compound; space group; theory; remark; energy of formation [eV per atom]
NbRb3Se4; I-43m; DFT-LDA; doubtful: it includes the strain energy of another functional's geometry; -1.06